{"compound": "Ru7Ta", "space_group": "P-6m2", "method": "r2SCAN meta-GGA", "modulus of rigidity [GPa]": 165, "modulus of elasticity in tension [GPa]": 422}
{"compound": "YSc2ON2", "space_group": "P3m1", "method": "r2SCAN meta-GGA", "mean atomic volume [A^3/atom]": 12.2}